Calculated properties

Task: estimate the LAK on r²SCAN geometries result for an O atom (bonded to 1 In, 2 Ga and 1 Zn; 3.12 Å from the defect) at an O vacancy holding one H (charge -1; as H on metal; the missing O was bonded to 1 In, 1 Ga and 1 Zn; nearest metals Zn at 1.6 Å, Ga at 2.1 Å, In at 2.7 Å, In at 3.6 Å and In at 3.7 Å) in amorphous InGaZnO4 of low density (5.24 g/cm³) (remark: such values missed their lab check; a learned potential made the glass; metals trap two of the electrons, and in HSE06 such forms are almost never as stable as charge +1; includes a lasting rearrangement of the glass).
Answer: ¹⁷O C_Q 2.30 MHz